Computed values

Q: What does HSE06 on r2SCAN geometries give for an O atom (bonded to 1 In, 2 Ga and 1 Zn; 3.87 Å from the defect) at an O vacancy (charge +2; the missing O was bonded to 3 Ga; nearest metals Ga at 2.3 Å, Ga at 2.3 Å, Ga at 2.9 Å, Zn at 3.0 Å and Ga at 3.0 Å) in amorphous multicomponent oxide with In, Ga and Zn cations in a mole ratio of 1:4:1 (remark: such values missed their lab check; a learned potential made the glass; includes a lasting rearrangement of the glass)?
A: The ¹⁷O NMR quadrupolar coupling parameter C_Q is -2.60 MHz.

Q: What does HSE06 on r2SCAN geometries give for an O atom (bonded to 3 Ga; 2.90 Å from the defect) at an O vacancy holding one H (charge +1; as H on metal; the missing O was bonded to 3 Ga; nearest metals Ga at 1.8 Å, Ga at 2.3 Å, Ga at 3.1 Å, Zn at 3.1 Å and Ga at 3.5 Å) in amorphous GaZnO_x (Ga/Zn = 5/1) (remark: such values missed their lab check; a learned potential made the glass)?
A: The ¹⁷O NMR quadrupolar coupling parameter C_Q is 5.95 MHz.

Q: What does LAK on r2SCAN geometries give for an O atom (bonded to 4 Zn; 2.69 Å from the defect) at interstitial H (charge -1; as H on metal; nearest metals Zn at 1.7 Å, Ga at 1.8 Å, Zn at 2.6 Å, Ga at 2.7 Å and Zn at 2.7 Å) in amorphous Ga-Zn oxide (Ga:Zn = 1:1) (remark: such values missed their lab check; a learned potential made the glass; usually not the lowest form at this charge)?
A: The ¹⁷O NMR quadrupolar coupling parameter C_Q is -3.05 MHz.

Q: What does LAK on r2SCAN geometries give for an O atom (bonded to 2 In, 1 Ga and 1 Zn at 1.85 to 2.52 Å) in amorphous multicomponent oxide with In, Ga and Zn cations in a mole ratio of 2:1:3 (pristine structure from quench run 3) (remark: such values missed their lab check; a learned potential made the glass)?
A: The ¹⁷O NMR quadrupolar coupling parameter C_Q is -3.49 MHz.

Task: estimate the HSE06 on r2SCAN geometries result for an O atom (bonded to 3 In and 1 Ga; 2.56 Å from the defect) at interstitial H (charge -1; as a hydroxyl; nearest metals In at 2.6 Å, Zn at 2.8 Å, In at 2.8 Å, In at 2.9 Å and In at 3.0 Å) in amorphous multicomponent oxide with In, Ga and Zn cations in a mole ratio of 3:1:1 (remark: such values missed their lab check; a learned potential made the glass; it may ionize in a larger cell; metals trap two of the electrons, and in HSE06 such forms are almost never as stable as charge +1; includes a lasting rearrangement of the glass; the sign means little, as η is near 1).
Answer: ¹⁷O NMR quadrupolar coupling parameter C_Q -1.50 MHz

Task: estimate the DFT (r2SCAN) result for an O atom (bonded to 1 In and 3 Ga; 2.71 Å from the defect) at an O vacancy holding two H (charge 0; as two H on metals; the missing O was bonded to 2 Ga; nearest metals Ga at 1.7 Å, Ga at 1.9 Å, Ga at 2.6 Å, In at 3.4 Å and In at 3.5 Å) in amorphous InGaO_x (In/Ga = 1/2) (remark: such values missed their lab check; a learned potential made the glass; includes a lasting rearrangement of the glass).
Answer: ¹⁷O NMR quadrupolar coupling parameter C_Q 2.28 MHz and quadrupolar asymmetry 0.75

Task: estimate the LAK on r2SCAN geometries result for an O atom (bonded to 2 In and 1 Ga; 2.93 Å from the defect) at an O vacancy holding one H (charge -1; as H on metal; the missing O was bonded to 2 In and 2 Ga; nearest metals In at 1.9 Å, Ga at 1.9 Å, Ga at 2.1 Å, In at 2.6 Å and Ga at 3.5 Å) in amorphous InGaO_x (In/Ga = 2/1) (remark: such values missed their lab check; a learned potential made the glass; metals trap two of the electrons, and in HSE06 such forms are almost never as stable as charge +1).
Answer: ¹⁷O NMR quadrupolar coupling parameter C_Q 4.42 MHz

Task: estimate the r2SCAN with semicore states result for an O atom (bonded to 1 In and 2 Ga at 1.82 to 2.27 Å) in amorphous In-Ga-Zn oxide (In:Ga:Zn = 2:3:1) (defect-free, quenched sample 6) (remark: such values missed their lab check; a learned potential made the glass).
Answer: ¹⁷O NMR quadrupolar coupling parameter C_Q -4.26 MHz

Task: estimate the DFT (r2SCAN) result for an O atom (bonded to 1 In, 1 Ga and 1 Zn; 2.31 Å from the defect) at an O vacancy holding two H (charge +2; as one H on metal and a hydroxyl; the missing O was bonded to 2 In and 1 Ga; nearest metals In at 2.0 Å, In at 2.1 Å, Ga at 2.8 Å, Ga at 3.0 Å and Ga at 3.4 Å) in amorphous In-Ga-Zn oxide (In:Ga:Zn = 3:2:1) (remark: such values missed their lab check; a learned potential made the glass; the sign means little, as η is near 1).
Answer: ¹⁷O NMR quadrupolar coupling parameter C_Q 5.00 MHz and quadrupolar asymmetry 0.99

Q: What does LAK on r2SCAN geometries give for an O atom (bonded to 1 Ga and 2 Zn at 1.80 to 1.93 Å) in amorphous multicomponent oxide with In, Ga and Zn cations in a mole ratio of 1:1:2 (pristine structure from quench run 7) (remark: such values missed their lab check; a learned potential made the glass)?
A: The ¹⁷O NMR quadrupolar coupling parameter C_Q is -4.21 MHz.

Task: estimate the r2SCAN with semicore states result for an O atom (bonded to 2 Ga and 1 Zn at 1.80 to 2.00 Å) in amorphous multicomponent oxide with In, Ga and Zn cations in a mole ratio of 1:3:2 (pristine structure from quench run 6) (remark: such values missed their lab check; a learned potential made the glass; the sign means little, as η is near 1).
Answer: ¹⁷O NMR quadrupolar coupling parameter C_Q 5.48 MHz

Task: estimate the LAK on r2SCAN geometries result for an O atom (bonded to 1 In and 2 Ga at 1.87 to 2.12 Å) in amorphous In-Ga oxide (In:Ga = 1:5) (defect-free, quenched sample 4) (remark: such values missed their lab check; a learned potential made the glass; the sign means little, as η is near 1).
Answer: ¹⁷O NMR quadrupolar coupling parameter C_Q -3.35 MHz

Task: estimate the LAK on r2SCAN geometries result for an O atom (bonded to 3 Zn; 3.00 Å from the defect) at an O vacancy with one H 3.7 Å away (charge -1; as H on metal; the missing O was bonded to 1 In and 2 Zn; the metals nearest to the vacant site are In at 1.7 Å, Zn at 1.8 Å, Zn at 1.9 Å, Zn at 2.5 Å and Zn at 3.2 Å) in low-density a-InGaZnO4 (ρ = 5.24 g/cm³) (remark: such values missed their lab check; a learned potential made the glass; metals trap two of the electrons, and in HSE06 such forms are almost never as stable as charge +1).
Answer: ¹⁷O NMR quadrupolar coupling parameter C_Q 3.76 MHz

Task: estimate the LAK on r2SCAN geometries result for an O atom (bonded to 2 In and 1 Ga; 3.73 Å from the defect) at an O vacancy with one H 3.2 Å away (charge -1; as H on metal; the missing O was bonded to 3 In and 1 Ga; the metals nearest to the vacant site are Ga at 1.7 Å, In at 1.8 Å, In at 2.5 Å, Ga at 3.6 Å and Ga at 3.7 Å) in amorphous InGaO_x (In/Ga = 1/1) (remark: such values missed their lab check; a learned potential made the glass; metals trap two of the electrons, and in HSE06 such forms are almost never as stable as charge +1).
Answer: ¹⁷O NMR quadrupolar coupling parameter C_Q 3.62 MHz

Task: estimate the r2SCAN with semicore states result for an O atom (bonded to 2 Ga and 1 Zn at 1.82 to 2.09 Å) in amorphous Ga-Zn oxide (Ga:Zn = 2:1) (defect-free, quenched sample 3) (remark: such values missed their lab check; a learned potential made the glass).
Answer: ¹⁷O NMR quadrupolar coupling parameter C_Q 5.16 MHz

Q: What does r2SCAN with semicore states give for an O atom (bonded to 1 Ga and 3 Zn at 1.84 to 2.13 Å) in amorphous GaZnO_x (Ga/Zn = 1/2) (pristine structure from quench run 6) (remark: such values missed their lab check; a learned potential made the glass; the sign means little, as η is near 1)?
A: The ¹⁷O NMR quadrupolar coupling parameter C_Q is 2.18 MHz.

Q: What does LAK on r2SCAN geometries give for an O atom (bonded to 4 In; 2.71 Å from the defect) at an O vacancy holding two H (charge 0; as two H on metals; the missing O was bonded to 3 In; nearest metals In at 1.8 Å, In at 2.3 Å, In at 2.4 Å, In at 3.1 Å and In at 3.3 Å) in amorphous InZnO_x (In/Zn = 5/1) (remark: such values missed their lab check; a learned potential made the glass)?
A: The ¹⁷O NMR quadrupolar coupling parameter C_Q is 2.39 MHz.

Q: What does LAK on r2SCAN geometries give for an O atom (bonded to 2 In and 2 Zn; 2.60 Å from the defect) at an O vacancy holding two H (charge 0; as two H on metals; the missing O was bonded to 1 In and 3 Zn; nearest metals Zn at 1.8 Å, In at 1.8 Å, Zn at 2.2 Å, Zn at 2.7 Å and In at 3.2 Å) in amorphous InZnO_x (In/Zn = 1/2) (remark: such values missed their lab check; a learned potential made the glass)?
A: The ¹⁷O NMR quadrupolar coupling parameter C_Q is -1.52 MHz.

Q: What does DFT (r2SCAN) give for an O atom (bonded to 2 In and 2 Zn; 2.98 Å from the defect) at an O vacancy (charge 0; the missing O was bonded to 3 In and 1 Zn; nearest metals Zn at 1.7 Å, In at 2.0 Å, In at 2.2 Å, In at 2.8 Å and Zn at 3.0 Å) in amorphous multicomponent oxide with In, Ga and Zn cations in a mole ratio of 5:1:3 (remark: such values missed their lab check; a learned potential made the glass; it may ionize in a larger cell)?
A: The ¹⁷O NMR quadrupolar coupling parameter C_Q is 4.46 MHz and the quadrupolar asymmetry is 0.84.

Task: estimate the LAK on r2SCAN geometries result for an O atom (bonded to 2 In and 2 Zn; 3.20 Å from the defect) at an O vacancy (charge 0; the missing O was bonded to 4 In; nearest metals In at 1.7 Å, In at 2.4 Å, In at 2.5 Å, In at 2.8 Å and Zn at 3.7 Å) in amorphous In-Zn oxide (In:Zn = 2:1) (remark: such values missed their lab check; a learned potential made the glass; includes a lasting rearrangement of the glass; the sign means little, as η is near 1).
Answer: ¹⁷O NMR quadrupolar coupling parameter C_Q -1.16 MHz

Task: estimate the LAK on r2SCAN geometries result for an O atom (bonded to 3 In and 1 Ga; 2.69 Å from the defect) at interstitial H (charge -1; as a hydroxyl; nearest metals In at 2.5 Å, Ga at 2.7 Å, In at 2.8 Å, In at 2.8 Å and In at 3.1 Å) in amorphous InGaO_x (In/Ga = 3/1) (remark: such values missed their lab check; a learned potential made the glass; metals trap two of the electrons, and in HSE06 such forms are almost never as stable as charge +1).
Answer: ¹⁷O NMR quadrupolar coupling parameter C_Q 2.61 MHz

Task: estimate the LAK on r2SCAN geometries result for an O atom (bonded to 1 In, 1 Ga and 1 Zn at 1.86 to 2.15 Å) in amorphous multicomponent oxide with In, Ga and Zn cations in a mole ratio of 2:1:1 (pristine structure from quench run 8) (remark: such values missed their lab check; a learned potential made the glass; the sign means little, as η is near 1).
Answer: ¹⁷O NMR quadrupolar coupling parameter C_Q 5.26 MHz

Q: What does LAK on r2SCAN geometries give for an O atom (bonded to 2 In and 2 Zn; 3.00 Å from the defect) at interstitial H (charge -1; as H on metal; nearest metals In at 1.7 Å, Ga at 1.8 Å, Ga at 2.5 Å, Zn at 3.1 Å and Ga at 3.4 Å) in amorphous In-Ga-Zn oxide (In:Ga:Zn = 1:2:1) (remark: such values missed their lab check; a learned potential made the glass; usually not the lowest form at this charge; includes a lasting rearrangement of the glass)?
A: The ¹⁷O NMR quadrupolar coupling parameter C_Q is -1.91 MHz.

Q: What does r2SCAN with semicore states give for an O atom (bonded to 2 In and 2 Zn at 1.97 to 2.27 Å) in amorphous InZnO_x (In/Zn = 1/1) (pristine structure from quench run 6) (remark: such values missed their lab check; a learned potential made the glass)?
A: The ¹⁷O NMR quadrupolar coupling parameter C_Q is 3.89 MHz.

Q: What does LAK on r2SCAN geometries give for an O atom (bonded to 3 In and 1 Zn at 1.96 to 2.18 Å) in amorphous multicomponent oxide with In, Ga and Zn cations in a mole ratio of 10:1:1 (pristine structure from quench run 6) (remark: such values missed their lab check; a learned potential made the glass)?
A: The ¹⁷O NMR quadrupolar coupling parameter C_Q is -2.60 MHz.